Formula & Symmetry & Case & Theory & Remark & Result \\
\hline
Nd3GaO6 & Cmc21 & - & DD-RSH-CAM & 4f levels left out & theoretical energy gap 6.61 eV \\
Ca$_2$FeO$_6$Sb & #11 & - & r2SCAN meta-GGA & - & formation energy per atom -2.38 eV per atom \\
B$_6$C$_3$HfTh$_2$ & #191 & - & derived from Eliashberg theory (on r2SCAN's linear response, with PBEsol's spin-orbit correction) & - & B$_c$(0 K) 4 mT \\
ordered Mg$_{0.25}$Cd$_{0.75}$Se & #215 & temperature: 300, mass of: Mg, mass: 112.4 & Boltzmann equation in the hybrid HSE06, with Mg's mass set to 112.4 & - & ⟨κ$_l$⟩ (300 K, BTE, HSE06, one element assigned a different mass) 9.55 W/mK; lattice thermal conductivity along the most conductive direction at room temperature from the Boltzmann transport equation (HSE06, atomic mass of one element changed) 9.55 W/mK; smallest principal value of the HSE06 BTE lattice thermal conductivity tensor at room temperature with the mass of one element artificially altered 9.55 W/mK; HSE06 BTE anisotropy factor of κ$_{lat}$ (max/min over directions) at room temperature with the mass of one atomic species changed 1.00; average isotopically pure lattice thermal conductivity at room temperature (BTE, HSE06, atomic mass of one element changed) 9.79 W/mK; average phonon linewidth-to-frequency ratio at room temperature from the HSE06 Boltzmann transport equation with the mass of one element altered 2.40 % \\
Rh$_2$SiTi & #139 & - & G0W0 from r2SCAN & - & hot-electron lifetime at 2 eV (G0W0) 4.8 fs; G0W0 electron inelastic mean free path at 2 eV 1.7 nm; G0W0 electron inelastic mean free path at 5 eV 1.1 nm; hot-hole lifetime at 2 eV (G0W0) 13.2 fs; hole IMFP at 2 eV (G0W0) 4.7 nm \\
chalcopyrite AgAlTe$_2$ & - & - & r2SCAN meta-GGA & - & net magnetization 0.00 μ_B/atom \\
(100)-oriented AgSc$_2$Si$_2$ surface & #127 & - & DFT (PBEsol) & - & surface formation energy 1.65 J m-2 \\
CrCu$_6$O$_8$ & #225 & - & Boltzmann equation in r2SCAN+U & without scattering by spins & ratio of κ$_{ph}$ along the most conductive direction to that along the least conductive (300 K, Boltzmann equation, r²SCAN+U) 1.00; lattice thermal conductivity along the least conductive direction at room temperature (BTE, r2SCAN+U) 11.88 W/mK; average lattice thermal conductivity at room temperature (r2SCAN+U) 11.88 W/mK \\
ordered PbZr$_{0.6}$Ti$_{0.4}$O$_3$ & #8 & - & G0W0 from r2SCAN (with r2SCAN's spin-orbit coupling added) & - & smallest direct bandgap in single-shot GW (G₀W₀) with spin–orbit effects 4.01 eV; theoretical difference between the direct and fundamental band gaps (G0W0+SOC) 0.00 eV \\
Au$_4$BaGa$_4$ & #87 & - & r2SCAN meta-GGA & - & compression modulus 74 GPa \\
chalcopyrite As$_2$GeMg & - & - & r2SCAN meta-GGA & - & electronic part of the relative permittivity at the r²SCAN level 10.01 \\
Cu3RuO6 & R-3 & - & r2SCAN meta-GGA & - & net magnetization 0.10 μ_B/atom \\